Ba₃ZrTi₂O₉ [P4mm], under biaxial strain of -3.6% in the (001) plane
functional: PBEsol
lattice constant a: 3.918 Å
lattice constant c: 12.99 Å
density: 6.188 g/cm³
mean distance to the nearest neighbour: 2.091 Å
shortest distance from Ba to its first shell of neighbours: 2.721 Å
longest distance from Ba to its first shell of neighbours: 3.322 Å